DFT results

Compound, Space group, System, Functional, Remark, Result
scheelite-type UGeO4, -, -, PBEsol+U, -, largest spin moment on one atom 2.038 μB
BaMo2F8, Immm, -, HSE06, not the ground state, largest spin moment on one atom 1.936 μB
SrReF6, Fm-3m, -, r2SCAN+rVV10, -, largest spin moment on one atom 1.772 μB
Ho2CF2, -, "film, in (11-20) orientation,, ~7 Å thick, outermost Ho replaced by Y", HSE06, -, largest spin moment on one atom 3.959 μB
MnCo3, R-3m, "(0001) surface, 15.8 Å film", HLE17, doubtful: the result may owe much to the strain of another method's geometry, largest spin moment on one atom 3.819 μB
YS (yttrium monosulfide), -, "film, in (001) orientation,, ~11 Å thick, outermost Y replaced by Gd", HSE06, -, largest spin moment on one atom 6.925 μB
Mo2VSe6, Cm, "free-standing 2D crystal, 1 ML", r2SCAN+rVV10, -, largest spin moment on one atom 0.989 μB
SrLaNiO4(100) surface, I4mm, film thickness 3.8 Å, HSE12, -, largest spin moment on one atom 0.982 μB
RbGdTe4, P4/nbm, -, PBEsol+SOC, -, "largest spin moment on one atom 6.710 μB; largest orbital moment on one atom, in size 0.121 μB"
AgNiO2 (silver nickelate), C2/m, "(100) face, film thickness 5.2 Å", r2SCAN+rVV10, -, largest spin moment on one atom 0.829 μB
Ce2O2S(11-20) surface, P-3m1, film thickness 7.8 Å, HSE06, -, largest spin moment on one atom 0.909 μB
orthorhombic bismuth ferrite(001) surface, -, film thickness 5.4 Å, r2SCAN, not the ground state, largest spin moment on one atom 3.896 μB